DFT results

When Sc₂Cu₂SiGeSe₈ in #5 is calculated with DFT (r2SCAN), the density ρ is 4.351 g/cm3, the average distance from each atom to its closest neighbor is 2.378 Å, the unit cell dimension a is 8.347 Å, the b is 10.40 Å, the cell length c is 8.345 Å and the β angle of the conventional unit cell is 90.01 deg.